First-principles data

crystal; case; theory; remark; result
C(ads) layer on the Mo/Si-terminated (110) facet of tetragonal MoSi2; periodic surface cell of 1.25 square nanometres; rev-vdW-DF2; "not checked against measurements; the surface itself rearranges; at best metastable in rev-vdW-DF2; may be far too high, as forms that rebuild the surface were set aside"; mean energy of formation per adsorbate from CH4(g) and H2(g) at 9.6 per nm² 2.45 eV
an adlayer of CH3CH(CH2)CH3 on Al/Ir-terminated IrAl(110); 1.02 nm² cell; RPBE//rev-vdW-DF2; not checked against measurements; "mean energy of formation per adsorbate from CH4(g) and H2(g) at 1.0 per nm² 3.37 eV; mean energy of formation per adsorbate from CH4(g) and H2(g) at 2.0 per nm² 3.37 eV; mean energy of formation per adsorbate from CH4(g) and H2(g) at 2.9 per nm² 3.44 eV; mean energy of formation per adsorbate from CH4(g) and H2(g) at 3.9 per nm² 3.48 eV; mean energy of formation per adsorbate from CH4(g) and H2(g) at 4.9 per nm² 4.00 eV; mean energy of formation per adsorbate from CH4(g) and H2(g) at 5.9 per nm² 4.70 eV"
adlayer of iPr-amd on Co/Si-terminated CoSi2(110); 1.62 nm² cell, iPr-amd: N,N'-diisopropylacetamidinate; rev-vdW-DF2; not checked against measurements; "average formation energy per adsorbate at a coverage of 0.6 nm⁻², relative to gas-phase CH4, NH3 and H2 5.06 eV; average formation energy per adsorbate at a coverage of 1.2 nm⁻², relative to gas-phase CH4, NH3 and H2 5.11 eV; average formation energy per adsorbate at a coverage of 1.9 nm⁻², relative to gas-phase CH4, NH3 and H2 5.55 eV"
an adlayer of Cp on Si-terminated MnP-type RhSi(011) (axes b < a < c); 1.58 nm² cell; optB88-vdW//rev-vdW-DF2; not checked against measurements; mean energy of formation per adsorbate from CH4(g) and H2(g) at 5.1 per nm² 5.42 eV
(111) facet of Al3Sc, Al/Sc-terminated, with adsorbed CH; periodic surface cell of 1.16 square nanometres; r²SCAN+rVV10//rev-vdW-DF2; "not checked against measurements; may be too high, as it was run without spin"; "mean energy of formation per adsorbate from CH4(g) and H2(g) at 0.9 per nm² 1.43 eV; mean energy of formation per adsorbate from CH4(g) and H2(g) at 3.4 per nm² 1.19 eV"
an adlayer of atomic Si on Si-terminated NbSi2(10-12); 1.53 nm² cell; RPBE//rev-vdW-DF2; "not checked against measurements; at best metastable in rev-vdW-DF2"; mean energy of formation per adsorbate from SiH4(g) and H2(g) at 15.6 per nm² 0.10 eV
an adlayer of CH3C on Mo(110); 1.12 nm² cell; optB88-vdW//rev-vdW-DF2; -; "mean energy of formation per adsorbate from CH4(g) and H2(g) at 8.9 per nm² 1.12 eV; mean energy of formation per adsorbate from CH4(g) and H2(g) at 9.8 per nm² 1.31 eV; mean energy of formation per adsorbate from CH4(g) and H2(g) at 10.7 per nm² 1.48 eV"
CN* on W(110); periodic surface cell of 1.14 square nanometres; optB88-vdW//rev-vdW-DF2; a forced packing, past saturation; average formation energy per adsorbate at a coverage of 7.9 nm⁻², relative to gas-phase CH4, NH3 and H2 1.08 eV
Ti adlayer on the Al-terminated Al3Ti(110) surface; periodic surface cell of 1.4 square nanometres; RPBE//rev-vdW-DF2; "not checked against measurements; lies above a mixture of thinner and denser layers in rev-vdW-DF2; the program warned about an electronic state"; "mean energy of formation per adsorbate from Ti(s) at 2.9 per nm² 0.39 eV; mean energy of formation per adsorbate from Ti(s) at 4.3 per nm² 0.41 eV; mean energy of formation per adsorbate from Ti(s) at 12.9 per nm² 0.24 eV; mean energy of formation per adsorbate from Ti(s) at 15.7 per nm² 0.24 eV"
Br adlayer on the Si-terminated Mo5Si3(110) surface; periodic surface cell of 1.01 square nanometres; r²SCAN+rVV10//rev-vdW-DF2; "not checked against measurements; the surface itself rearranges"; average formation energy per adsorbate at a coverage of 9.9 nm⁻², relative to gas-phase Br2 -1.38 eV
B/Ir(211) adlayer system with atomic B; periodic surface cell of 1.09 square nanometres; r²SCAN+rVV10//rev-vdW-DF2; -; "mean energy of formation per adsorbate from BH3(g) and H2(g) at 0.9 per nm² -2.48 eV; mean energy of formation per adsorbate from BH3(g) and H2(g) at 3.7 per nm² -2.25 eV; mean energy of formation per adsorbate from BH3(g) and H2(g) at 5.5 per nm² -1.93 eV; mean energy of formation per adsorbate from BH3(g) and H2(g) at 23.8 per nm² -1.29 eV"
an adlayer of atomic Si on Si-terminated TiSi(210) (axes b < c < a); 0.97 nm² cell; optB88-vdW//rev-vdW-DF2; not checked against measurements; "mean energy of formation per adsorbate from SiH4(g) and H2(g) at 1.0 per nm² 0.14 eV; mean energy of formation per adsorbate from SiH4(g) and H2(g) at 14.4 per nm² -0.17 eV; mean energy of formation per adsorbate from SiH4(g) and H2(g) at 15.4 per nm² -0.12 eV; mean energy of formation per adsorbate from SiH4(g) and H2(g) at 16.4 per nm² -0.06 eV"
an adlayer of RhCp on Rh(111); 1.01 nm² cell; optB88-vdW//rev-vdW-DF2; not checked against measurements; "average formation energy per adsorbate at a coverage of 1.0 nm⁻², relative to bulk Rh and gas-phase CH4 and H2 5.03 eV; average formation energy per adsorbate at a coverage of 2.0 nm⁻², relative to bulk Rh and gas-phase CH4 and H2 5.05 eV; average formation energy per adsorbate at a coverage of 3.0 nm⁻², relative to bulk Rh and gas-phase CH4 and H2 5.01 eV; average formation energy per adsorbate at a coverage of 4.0 nm⁻², relative to bulk Rh and gas-phase CH4 and H2 5.11 eV"
F adlayer on the Al-terminated Al3Ta(110) surface; periodic surface cell of 1.4 square nanometres; rev-vdW-DF2; "not checked against measurements; the surface itself rearranges; lies above a mixture of thinner and denser layers in rev-vdW-DF2; may be far too high, as forms that rebuild the surface were set aside"; average formation energy per adsorbate at a coverage of 12.9 nm⁻², relative to gas-phase F2 -4.33 eV
CH* adlayer on Ni–Si-terminated NiSi(010) (cell axes b < a < c); periodic surface cell of 1.16 square nanometres; optB88-vdW//rev-vdW-DF2; not checked against measurements; "mean energy of formation per adsorbate from CH4(g) and H2(g) at 0.9 per nm² 0.87 eV; mean energy of formation per adsorbate from CH4(g) and H2(g) at 3.5 per nm² 0.90 eV; mean energy of formation per adsorbate from CH4(g) and H2(g) at 5.2 per nm² 1.06 eV; mean energy of formation per adsorbate from CH4(g) and H2(g) at 6.9 per nm² 1.19 eV"
adlayer of Cp on Si-terminated HfSi(210) (axes b < c < a); periodic surface cell of 1.07 square nanometres; optB88-vdW//rev-vdW-DF2; not checked against measurements; "mean energy of formation per adsorbate from CH4(g) and H2(g) at 0.9 per nm² 4.35 eV; mean energy of formation per adsorbate from CH4(g) and H2(g) at 1.9 per nm² 4.38 eV; mean energy of formation per adsorbate from CH4(g) and H2(g) at 2.8 per nm² 4.49 eV; mean energy of formation per adsorbate from CH4(g) and H2(g) at 3.7 per nm² 4.63 eV"
atomic Ti adlayer on Si/Ti-terminated Ti5Si3(0001); periodic surface cell of 1.44 square nanometres; r²SCAN+rVV10//rev-vdW-DF2; "not checked against measurements; run without spin, with rev-vdW-DF2's change with spin added"; "mean energy of formation per adsorbate from Ti(s) at 0.7 per nm² 0.03 eV; mean energy of formation per adsorbate from Ti(s) at 2.8 per nm² -0.02 eV; mean energy of formation per adsorbate from Ti(s) at 4.2 per nm² -0.04 eV; mean energy of formation per adsorbate from Ti(s) at 15.3 per nm² 0.08 eV; mean energy of formation per adsorbate from Ti(s) at 16.0 per nm² 0.07 eV"
CH adlayer on the Si-terminated C49-TiSi2(021) surface (a < c < b); periodic surface cell of 1.36 square nanometres; optB88-vdW//rev-vdW-DF2; not checked against measurements; "mean energy of formation per adsorbate from CH4(g) and H2(g) at 0.7 per nm² 0.67 eV; mean energy of formation per adsorbate from CH4(g) and H2(g) at 2.2 per nm² 0.61 eV; mean energy of formation per adsorbate from CH4(g) and H2(g) at 3.7 per nm² 0.61 eV; mean energy of formation per adsorbate from CH4(g) and H2(g) at 4.4 per nm² 0.78 eV; mean energy of formation per adsorbate from CH4(g) and H2(g) at 5.9 per nm² 1.04 eV; mean energy of formation per adsorbate from CH4(g) and H2(g) at 7.4 per nm² 1.23 eV"
(110) facet of RhAl, Al/Rh-terminated, with adsorbed CN; periodic surface cell of 1.01 square nanometres; RPBE//rev-vdW-DF2; "not checked against measurements; the surface itself rearranges; lies above a mixture of thinner and denser layers in rev-vdW-DF2; may be far too high, as forms that rebuild the surface were set aside"; average formation energy per adsorbate at a coverage of 9.9 nm⁻², relative to gas-phase CH4, NH3 and H2 3.53 eV
N/Ru(10-15) adlayer system with atomic N; periodic surface cell of 1.35 square nanometres; rev-vdW-DF2; the surface itself rearranges; "average formation energy per adsorbate at a coverage of 14.8 nm⁻², relative to gas-phase N2 -0.14 eV; average formation energy per adsorbate at a coverage of 18.5 nm⁻², relative to gas-phase N2 0.17 eV; average formation energy per adsorbate at a coverage of 19.2 nm⁻², relative to gas-phase N2 0.25 eV"
Br adlayer on the Si-terminated Mo3Si(110) surface; periodic surface cell of 1.35 square nanometres; r²SCAN+rVV10//rev-vdW-DF2; not checked against measurements; "average formation energy per adsorbate at a coverage of 0.7 nm⁻², relative to gas-phase Br2 -1.80 eV; average formation energy per adsorbate at a coverage of 3.0 nm⁻², relative to gas-phase Br2 -1.84 eV; average formation energy per adsorbate at a coverage of 4.4 nm⁻², relative to gas-phase Br2 -1.85 eV; average formation energy per adsorbate at a coverage of 5.9 nm⁻², relative to gas-phase Br2 -1.88 eV; average formation energy per adsorbate at a coverage of 7.4 nm⁻², relative to gas-phase Br2 -1.77 eV; average formation energy per adsorbate at a coverage of 8.9 nm⁻², relative to gas-phase Br2 -1.60 eV"
N(CH3)2/t-WSi2(112), Si-terminated surface; periodic surface cell of 1.24 square nanometres; optB88-vdW//rev-vdW-DF2; "not checked against measurements; the surface itself rearranges"; "average formation energy per adsorbate at a coverage of 5.6 nm⁻², relative to gas-phase CH4, NH3 and H2 0.95 eV; average formation energy per adsorbate at a coverage of 6.4 nm⁻², relative to gas-phase CH4, NH3 and H2 1.24 eV"
surface-bound CH on the Ni-terminated (100) plane of delta-phase Ni2Si (unit-cell axes b < a < c); periodic surface cell of 1.05 square nanometres; rev-vdW-DF2; "not checked against measurements; the surface itself rearranges; at best metastable in rev-vdW-DF2"; mean energy of formation per adsorbate from CH4(g) and H2(g) at 9.6 per nm² 2.06 eV
an adlayer of N(CH3)2 on Ru/Si-terminated CsCl-type RuSi(110); 0.97 nm² cell; rev-vdW-DF2; "not checked against measurements; the surface itself rearranges"; average formation energy per adsorbate at a coverage of 6.2 nm⁻², relative to gas-phase CH4, NH3 and H2 2.14 eV